First-principles data

Task: estimate the DFT-r2SCAN result for silicon diffusion along the Σ=13 (510)[001] symmetric tilt boundary of body-centred cubic Mo (remark: this method missed its lab check).
Answer: energy of the substitutional Si above the most stable state of Si there 0.01 eV, energy of the pair of substitutional Si and a vacancy on Mo sites above the most stable state of Si there 0.87 eV and energy of the Si interstitial or interstitialcy above the most stable state of Si there 0.00 eV